DFT results

When orthorhombic ordered CaNbSn<sub>0.25</sub>Ge<sub>0.75</sub> in Amm2, #38 is calculated with PET-MAD-S 1.6 (machine-learned potential), the G<sub>Hill</sub> is 37.51 GPa, the Hill-averaged Young's modulus is 95.31 GPa, the largest normal-mode wavenumber at the simulation cell's Brillouin-zone center is 247.0 1/cm, the energy of mixing ΔE<sub>mix</sub> (reference states: CaNbGe and CaNbSn, both in space group I4/mmm) is 12.20 meV atom⁻¹, the Poisson's ratio from the Hill-averaged bulk and shear moduli is 0.271 and the longitudinal sound velocity v<sub>l</sub> (polycrystalline) is 4.757 km s⁻¹. We ran GFN1-xTB (tight binding) on VPd12 in Im-3 and found that its G<sub>Hill</sub> is 32.45 GPa, its Hill-averaged Young's modulus is 90.47 GPa, its elastic stiffness coefficient c<sub>11</sub> is 195.5 GPa, its elastic stiffness coefficient c<sub>12</sub> is 115.5 GPa, its elastic stiffness coefficient c<sub>44</sub> is 28.22 GPa and its Poisson's ratio from the Hill-averaged bulk and shear moduli is 0.394. We ran DFT (PBEsol) on CoB2O4 in C2/c (remark: not the ground state) and found that its G<sub>Hill</sub> is 120.6 GPa, its Hill-averaged Young's modulus is 304.5 GPa, its largest atomic spin magnetic moment is 2.563 μB and its Poisson's ratio from the Hill-averaged bulk and shear moduli is 0.263. When tetragonal BeCd<sub>3</sub>Te<sub>4</sub> in I-42m, #121 is calculated with DFT (PBEsol), the G<sub>Hill</sub> is 18.23 GPa, the Hill-averaged Young's modulus is 48.27 GPa, the elastic stiffness coefficient c<sub>11</sub> is 61.85 GPa, the elastic stiffness coefficient c<sub>12</sub> is 37.89 GPa, the elastic stiffness coefficient c<sub>13</sub> is 37.82 GPa and the elastic stiffness coefficient c<sub>33</sub> is 60.33 GPa. When Pt4Zn3Au in Fmm2 is calculated with PET-OMAD-S (machine-learned potential), the G<sub>Hill</sub> is 42.22 GPa, the Hill-averaged Young's modulus is 117.9 GPa, the largest normal-mode wavenumber at the simulation cell's Brillouin-zone center is 193.8 1/cm, the energy of mixing ΔE<sub>mix</sub> (reference states: PtZn and PtAu, both in space group Pmmn) is 2.000 meV atom⁻¹, the Poisson's ratio from the Hill-averaged bulk and shear moduli is 0.397 and the longitudinal sound velocity v<sub>l</sub> (polycrystalline) is 3.853 km s⁻¹. We ran MACE-MPA-0 (machine-learned potential) on tetragonal VRuNiGa in I-4m2, #119 and found that its G<sub>Hill</sub> is 58.41 GPa, its Hill-averaged Young's modulus is 159.0 GPa, its elastic stiffness coefficient c<sub>11</sub> is 239.4 GPa, its elastic stiffness coefficient c<sub>12</sub> is 137.7 GPa, its elastic stiffness coefficient c<sub>13</sub> is 186.1 GPa and its elastic stiffness coefficient c<sub>33</sub> is 241.2 GPa. When LiAg5Sc2Bi4 in C2/m is calculated with PET-MAD-S 1.6 (machine-learned potential), the G<sub>Hill</sub> is 18.23 GPa, the Hill-averaged Young's modulus is 49.55 GPa, the largest normal-mode wavenumber at the simulation cell's Brillouin-zone center is 308.9 1/cm, the energy of mixing ΔE<sub>mix</sub> (reference states: Li<sub>3</sub>ScBi<sub>2</sub> and Ag<sub>3</sub>ScBi<sub>2</sub>, both in space group P-3m1) is -11.60 meV atom⁻¹, the Poisson's ratio from the Hill-averaged bulk and shear moduli is 0.359 and the longitudinal sound velocity v<sub>l</sub> (polycrystalline) is 3.030 km s⁻¹. We ran PET-OMat-S (machine-learned potential) on tetragonal YMnPdSi<sub>2</sub> in I-4m2, #119 and found that its G<sub>Hill</sub> is 57.15 GPa, its Hill-averaged Young's modulus is 138.6 GPa, its elastic stiffness coefficient c<sub>11</sub> is 147.4 GPa, its elastic stiffness coefficient c<sub>12</sub> is 46.15 GPa, its elastic stiffness coefficient c<sub>13</sub> is 46.06 GPa and its elastic stiffness coefficient c<sub>33</sub> is 152.0 GPa. We ran PET-OMat-S (machine-learned potential) on monoclinic Mg<sub>3</sub>ZnIn in C2/m, #12 and found that its G<sub>Hill</sub> is 13.41 GPa, its Hill-averaged Young's modulus is 36.20 GPa, its Poisson's ratio from the Hill-averaged bulk and shear moduli is 0.350, its longitudinal sound velocity v<sub>l</sub> (polycrystalline) is 3.835 km s⁻¹, its S-wave velocity of the polycrystalline material is 1.843 km s⁻¹ and its Debye temperature from elastic constants is 222.6 K. We ran DFT (PBEsol) on monoclinic Na<sub>2</sub>ScSbS<sub>4</sub> in P2/m, #10 and found that its G<sub>Hill</sub> is 31.81 GPa, its Hill-averaged Young's modulus is 78.94 GPa, its Poisson's ratio from the Hill-averaged bulk and shear moduli is 0.241, its longitudinal sound velocity v<sub>l</sub> (polycrystalline) is 5.266 km s⁻¹, its S-wave velocity of the polycrystalline material is 3.078 km s⁻¹ and its Debye temperature from elastic constants is 367.9 K. We ran PET-MAD-S 1.6+D3(BJ) (machine-learned potential) on monoclinic NaLiMgTe<sub>2</sub> in Cm, #8 and found that its G<sub>Hill</sub> is 15.98 GPa, its Hill-averaged Young's modulus is 39.79 GPa, its Poisson's ratio from the Hill-averaged bulk and shear moduli is 0.245, its longitudinal sound velocity v<sub>l</sub> (polycrystalline) is 3.529 km s⁻¹, its S-wave velocity of the polycrystalline material is 2.051 km s⁻¹ and its Debye temperature from elastic constants is 225.7 K. When monoclinic TaW<sub>4</sub>Mo in P2<sub>1</sub>/m, #11 is calculated with EAM (force field), the G<sub>Hill</sub> is 133.1 GPa, the Hill-averaged Young's modulus is 344.0 GPa, the Poisson's ratio from the Hill-averaged bulk and shear moduli is 0.292, the longitudinal sound velocity v<sub>l</sub> (polycrystalline) is 5.112 km s⁻¹, the S-wave velocity of the polycrystalline material is 2.770 km s⁻¹ and the Debye temperature from elastic constants is 364.1 K. When ScAuGa in P-62m is calculated with PET-OMat-S (machine-learned potential), the G<sub>Hill</sub> is 45.01 GPa, the Hill-averaged Young's modulus is 117.4 GPa, the elastic stiffness coefficient c<sub>11</sub> is 171.6 GPa, the elastic stiffness coefficient c<sub>12</sub> is 62.33 GPa, the elastic stiffness coefficient c<sub>13</sub> is 85.33 GPa and the elastic stiffness coefficient c<sub>33</sub> is 107.3 GPa. We ran DFT (r2SCAN) on triclinic AgAlSiTe<sub>3</sub>Se in P1, #1 and found that its G<sub>Hill</sub> is 18.28 GPa, its Hill-averaged Young's modulus is 46.20 GPa, its energy of mixing ΔE<sub>mix</sub> (reference states: AgAlSiTe<sub>4</sub> and AgAlSiSe<sub>4</sub>, both in space group I-4) is 10.16 meV atom⁻¹, its Poisson's ratio from the Hill-averaged bulk and shear moduli is 0.264, its longitudinal sound velocity v<sub>l</sub> (polycrystalline) is 3.371 km s⁻¹ and its S-wave velocity of the polycrystalline material is 1.910 km s⁻¹. When SrLaCu2Ga12 in I4/mmm is calculated with SevenNet-l3i5 (machine-learned potential), the G<sub>Hill</sub> is 14.86 GPa, the Hill-averaged Young's modulus is 41.39 GPa, the largest normal-mode wavenumber at the simulation cell's Brillouin-zone center is 222.1 1/cm, the energy of mixing ΔE<sub>mix</sub> (reference states: SrCuGa<sub>6</sub> and LaCuGa<sub>6</sub>, both in space group P4/mmm) is 0.128 meV atom⁻¹, the Poisson's ratio from the Hill-averaged bulk and shear moduli is 0.392 and the longitudinal sound velocity v<sub>l</sub> (polycrystalline) is 3.626 km s⁻¹. When trigonal Nb<sub>3</sub>Si<sub>5</sub>C<sub>8</sub> in P3m1, #156 is calculated with PET-MAD-S 1.6 (machine-learned potential), the G<sub>Hill</sub> is 101.1 GPa, the Hill-averaged Young's modulus is 259.8 GPa, the elastic stiffness coefficient c<sub>11</sub> is 362.1 GPa, the elastic stiffness coefficient c<sub>12</sub> is 76.93 GPa, the elastic stiffness coefficient c<sub>13</sub> is 139.1 GPa and the elastic stiffness coefficient c<sub>33</sub> is 391.6 GPa. When monoclinic ordered ScAgHf<sub>0.5</sub>Zr<sub>0.5</sub>S<sub>4</sub> in C2/m, #12 is calculated with PET-OMat-S (machine-learned potential), the G<sub>Hill</sub> is 23.29 GPa, the Hill-averaged Young's modulus is 62.78 GPa, the largest normal-mode wavenumber at the simulation cell's Brillouin-zone center is 349.4 1/cm, the energy of mixing ΔE<sub>mix</sub> (reference states: ScAgZrS<sub>4</sub> and ScAgHfS<sub>4</sub>, both in space group Imma) is -0.013 meV atom⁻¹, the Poisson's ratio from the Hill-averaged bulk and shear moduli is 0.348 and the longitudinal sound velocity v<sub>l</sub> (polycrystalline) is 4.740 km s⁻¹. When monoclinic Ca<sub>2</sub>LaInSe<sub>3</sub>S in Pm, #6 is calculated with MACE-MPA-0+D3(BJ) (machine-learned potential), the G<sub>Hill</sub> is 22.30 GPa, the Hill-averaged Young's modulus is 56.43 GPa, the largest normal-mode wavenumber at the simulation cell's Brillouin-zone center is 211.9 1/cm, the energy of mixing ΔE<sub>mix</sub> (reference states: Ca<sub>2</sub>LaInSe<sub>4</sub> and Ca<sub>2</sub>LaInS<sub>4</sub>, both in space group P2/m) is 4.197 meV atom⁻¹, the Poisson's ratio from the Hill-averaged bulk and shear moduli is 0.265 and the longitudinal sound velocity v<sub>l</sub> (polycrystalline) is 3.867 km s⁻¹. When TiVRuSi2 in Pmc21 is calculated with PET-OMat-S (machine-learned potential), the G<sub>Hill</sub> is 103.8 GPa, the Hill-averaged Young's modulus is 259.9 GPa, the largest normal-mode wavenumber at the simulation cell's Brillouin-zone center is 456.4 1/cm, the Poisson's ratio from the Hill-averaged bulk and shear moduli is 0.252, the longitudinal sound velocity v<sub>l</sub> (polycrystalline) is 7.216 km s⁻¹ and the S-wave velocity of the polycrystalline material is 4.155 km s⁻¹. When tetragonal TiZr<sub>2</sub>Ga<sub>2</sub> in P4/mbm, #127 is calculated with PET-OMat-S (machine-learned potential), the G<sub>Hill</sub> is 62.95 GPa, the Hill-averaged Young's modulus is 158.7 GPa, the elastic stiffness coefficient c<sub>11</sub> is 179.3 GPa, the elastic stiffness coefficient c<sub>12</sub> is 60.97 GPa, the elastic stiffness coefficient c<sub>13</sub> is 89.85 GPa and the elastic stiffness coefficient c<sub>33</sub> is 153.2 GPa. We ran PET-OMAD-S (machine-learned potential) on rhombohedral Cs<sub>5</sub>AuAs<sub>2</sub> in R-3m, #166 and found that its G<sub>Hill</sub> is 6.53 GPa, its Hill-averaged Young's modulus is 17.35 GPa, its elastic stiffness coefficient c<sub>11</sub> is 29.00 GPa, its elastic stiffness coefficient c<sub>12</sub> is 16.16 GPa, its elastic stiffness coefficient c<sub>13</sub> is 5.35 GPa and its elastic stiffness coefficient c<sub>33</sub> is 38.88 GPa. We ran MACE-MPA-0 (machine-learned potential) on ThNpO2Se2 in Imma and found that its G<sub>Hill</sub> is 43.20 GPa, its Hill-averaged Young's modulus is 113.3 GPa, its largest normal-mode wavenumber at the simulation cell's Brillouin-zone center is 471.8 1/cm, its energy of mixing ΔE<sub>mix</sub> (reference states: NpOSe and ThOSe, both in space group P4/nmm) is 36.44 meV atom⁻¹, its Poisson's ratio from the Hill-averaged bulk and shear moduli is 0.311 and its longitudinal sound velocity v<sub>l</sub> (polycrystalline) is 3.998 km s⁻¹. When monoclinic ordered In<sub>0.2</sub>Ga<sub>0.6</sub>Al<sub>0.2</sub>P<sub>0.8</sub>Sb<sub>0.2</sub> in Pm, #6 is calculated with MACE-MPA-0+D3(BJ) (machine-learned potential), the G<sub>Hill</sub> is 33.81 GPa, the Hill-averaged Young's modulus is 88.51 GPa, the largest normal-mode wavenumber at the simulation cell's Brillouin-zone center is 430.6 1/cm, the energy of mixing ΔE<sub>mix</sub> (reference states: In<sub>4</sub>AlP<sub>4</sub>Sb and Ga<sub>4</sub>AlP<sub>4</sub>Sb, both in space group R3m) is -0.580 meV atom⁻¹, the Poisson's ratio from the Hill-averaged bulk and shear moduli is 0.309 and the hardness (Vickers, empirical estimate) is 5.105 GPa. We ran MACE-MPA-0 (machine-learned potential) on tetragonal MnFeCu<sub>2</sub>Te<sub>4</sub> in P-42m, #111 (remark: not the ground state) and found that its G<sub>Hill</sub> is 15.10 GPa, its Hill-averaged Young's modulus is 36.49 GPa, its largest normal-mode wavenumber at the simulation cell's Brillouin-zone center is 218.9 1/cm, its Poisson's ratio from the Hill-averaged bulk and shear moduli is 0.209, its longitudinal sound velocity v<sub>l</sub> (polycrystalline) is 2.638 km s⁻¹ and its S-wave velocity of the polycrystalline material is 1.601 km s⁻¹. We ran DFT (PBEsol) on Ti2Rh2AsP in P-4m2 and found that its G<sub>Hill</sub> is 62.31 GPa, its Hill-averaged Young's modulus is 167.7 GPa, its energy of mixing ΔE<sub>mix</sub> (reference states: TiRhAs and TiRhP, both in space group F-43m) is 5.048 meV atom⁻¹, its Poisson's ratio from the Hill-averaged bulk and shear moduli is 0.346, its longitudinal sound velocity v<sub>l</sub> (polycrystalline) is 6.107 km s⁻¹ and its S-wave velocity of the polycrystalline material is 2.966 km s⁻¹. We ran DFT (PBEsol) on Ag2HgGeSe2Te2 in Fmm2 and found that its G<sub>Hill</sub> is 13.76 GPa, its Hill-averaged Young's modulus is 37.84 GPa, its Poisson's ratio from the Hill-averaged bulk and shear moduli is 0.375, its longitudinal sound velocity v<sub>l</sub> (polycrystalline) is 3.235 km s⁻¹, its S-wave velocity of the polycrystalline material is 1.448 km s⁻¹ and its Debye temperature from elastic constants is 159.1 K. When triclinic Ti<sub>4</sub>Ir<sub>2</sub>Ru in P-1, #2 is calculated with PET-OMat-S (machine-learned potential), the G<sub>Hill</sub> is 82.22 GPa, the Hill-averaged Young's modulus is 216.2 GPa, the largest normal-mode wavenumber at the simulation cell's Brillouin-zone center is 290.8 1/cm, the energy of mixing ΔE<sub>mix</sub> (reference states: Ti<sub>4</sub>Ir<sub>3</sub> and Ti<sub>4</sub>Ru<sub>3</sub>, both in space group R-3) is -27.28 meV atom⁻¹, the Poisson's ratio from the Hill-averaged bulk and shear moduli is 0.315 and the longitudinal sound velocity v<sub>l</sub> (polycrystalline) is 5.336 km s⁻¹. We ran PET-MAD-S 1.6+D3(BJ) (machine-learned potential) on rhombohedral La<sub>2</sub>SeF<sub>2</sub>Cl<sub>2</sub> in R-3m, #166 and found that its G<sub>Hill</sub> is 25.68 GPa, its Hill-averaged Young's modulus is 65.48 GPa, its elastic stiffness coefficient c<sub>11</sub> is 127.1 GPa, its elastic stiffness coefficient c<sub>12</sub> is 61.87 GPa, its elastic stiffness coefficient c<sub>13</sub> is 21.11 GPa and its elastic stiffness coefficient c<sub>33</sub> is 47.25 GPa. We ran PET-OMat-S (machine-learned potential) on tetragonal BaAgGa<sub>3</sub> in I4mm, #107 and found that its G<sub>Hill</sub> is 22.57 GPa, its Hill-averaged Young's modulus is 57.72 GPa, its elastic stiffness coefficient c<sub>11</sub> is 73.52 GPa, its elastic stiffness coefficient c<sub>12</sub> is 21.39 GPa, its elastic stiffness coefficient c<sub>13</sub> is 31.90 GPa and its elastic stiffness coefficient c<sub>33</sub> is 75.27 GPa. We ran PET-OMat-S (machine-learned potential) on Pd2Ge2SeS in P21 and found that its G<sub>Hill</sub> is 46.75 GPa, its Hill-averaged Young's modulus is 121.4 GPa, its largest normal-mode wavenumber at the simulation cell's Brillouin-zone center is 302.2 1/cm, its energy of mixing ΔE<sub>mix</sub> (reference states: PdGeS and PdGeSe, both in space group Pca21) is 8.049 meV atom⁻¹, its Poisson's ratio from the Hill-averaged bulk and shear moduli is 0.298 and its longitudinal sound velocity v<sub>l</sub> (polycrystalline) is 4.802 km s⁻¹. We ran PET-MAD-S 1.6 (machine-learned potential) on tetragonal Al<sub>2</sub>S<sub>2</sub>Se in I4<sub>1</sub>md, #109 and found that its G<sub>Hill</sub> is 22.53 GPa, its Hill-averaged Young's modulus is 54.63 GPa, its elastic stiffness coefficient c<sub>11</sub> is 78.57 GPa, its elastic stiffness coefficient c<sub>12</sub> is 12.46 GPa, its elastic stiffness coefficient c<sub>13</sub> is 13.36 GPa and its elastic stiffness coefficient c<sub>33</sub> is 53.46 GPa. When HfTi3Pt6Ni6 in Fmm2 is calculated with MACE-MPA-0 (machine-learned potential), the G<sub>Hill</sub> is 108.8 GPa, the Hill-averaged Young's modulus is 280.8 GPa, the largest normal-mode wavenumber at the simulation cell's Brillouin-zone center is 245.8 1/cm, the energy of mixing ΔE<sub>mix</sub> (reference states: Ti<sub>2</sub>Pt<sub>3</sub>Ni<sub>3</sub> and Hf<sub>2</sub>Pt<sub>3</sub>Ni<sub>3</sub>, both in space group Pmmm) is 6.955 meV atom⁻¹, the Poisson's ratio from the Hill-averaged bulk and shear moduli is 0.290 and the longitudinal sound velocity v<sub>l</sub> (polycrystalline) is 5.168 km s⁻¹.